reaction Ru(PhEt)(chd)* → Ru(PhEt)* + chd* on Ru(0001) precovered with 7.5 NH per nm², 1.59 nm² cell, PhEt: ethylbenzene, chd: 1,3-cyclohexadiene by r2SCAN+rVV10//rev-vdW-DF2 (remark: the same calculation in rev-vdW-DF2 missed its lab check on clean surfaces' barriers; the clean surface's value is doubtful; DFT didn't follow the whole path; it binds differently on the clean surface) -> energy of the transition state less that on the clean surface, both relative to the gas 1.49 eV
reaction Ir(acac)3* → Ir(acac)2* + acac* on Ir(111) precovered with 3.7 NH per nm², 1.61 nm² cell, acac: acetylacetonate by rev-vdW-DF2 (remark: this method missed its lab check on clean surfaces' barriers; the search may have missed a lower arrangement of the layer; the clean surface was searched harder than the layer; it binds differently on the clean surface; the clean surface's value is doubtful) -> energy of the transition state less that on the clean surface, both relative to the gas 1.20 eV
the reaction HF* → F* + H* on Mo(110) precovered with 7.1 F per nm², 1.12 nm² cell by RPBE//rev-vdW-DF2 -> energy of the transition state less that on the clean surface, both relative to the gas 0.59 eV
the reaction Al(CH3)2Cl* → Al(CH3)Cl* + CH3* on Al-terminated θ-CuAl2(001) precovered with 2.2 acac per nm², 1.83 nm² cell, acac: acetylacetonate by rev-vdW-DF2 (remark: this method missed its lab check on clean surfaces' barriers; the layer has a lower arrangement that the search missed; the surface itself rearranges; it binds differently on the clean surface; the clean surface's cell may differ in width) -> energy of the transition state less that on the clean surface, both relative to the gas 0.30 eV
O-precovered Rh(111) (9.9 × 10¹⁴ O cm⁻²): H2* → 2 H*, surface cell area 1.01 nm² by optB88-vdW//rev-vdW-DF2 (remark: the same calculation in rev-vdW-DF2 missed its lab check on clean surfaces' barriers; the layer rearranges into a higher form than its reference, and a lower one may exist; the search may have missed a lower arrangement of the layer; getting through the layer probably has a higher barrier; it binds differently on the clean surface) -> energy of the transition state less that on the clean surface, both relative to the gas 0.83 eV
reaction Ni(CO)4* → Ni(CO)3* + CO* on Ni/Si-terminated NiSi(111) precovered with 2.6 H per nm², surface cell area 1.16 nm² by r2SCAN+rVV10//rev-vdW-DF2 (remark: the same calculation in rev-vdW-DF2 missed its lab check on clean surfaces' barriers; only an estimate, as no saddle converged; the clean surface's value is doubtful) -> energy of the transition state less that on the clean surface, both relative to the gas 0.26 eV